| Compound | Space group | System | Theory | Electron affinity χ [eV] |
|---|---|---|---|---|
| (10-11)-oriented Ba2LaFe3O9 surface | P-3m1 | terminated by FeO2 over LaO, FeO2 and BaO, from the bulk band edges | DFT-HSE06 | 4.64 |
| Ti3TaO8 | P2 | (001) surface, ending in 2 O over Ta, from the bulk band edges | DFT-r2SCAN | 4.03 |